Calculated properties

Crystal  Space group  Case  Method  Theoretical smallest direct gap [eV]
PbCs2SbH  P2_1/m  (010) surface, 7.0 Å thick film  HISS  1.466
AlGa3SeTe5  Cm  -  HSE06  1.329